Simulation summary

amorphous InGaZnO4, In atom (bonded to 6 O; 3.52 Å from the defect) at an O vacancy holding two H (charge 0; as two H on metals; the missing O was bonded to 2 In, 1 Ga and 1 Zn; nearest metals In at 2.1 Å, Zn at 2.2 Å, Ga at 2.3 Å, In at 2.6 Å and Zn at 3.0 Å)
functional: r²SCAN
remark: such values missed their lab check, which had only other elements; a learned potential made the glass
quadrupole coupling C_Q of ¹¹⁵In: -233 MHz
field-gradient asymmetry η: 0.43